First-principles data

- hexagonal GdAuIn [P-62m], (10-10) face, terminated by Gd over Au: r2SCAN moment within spheres of topmost atoms (Gd) 7.16 μB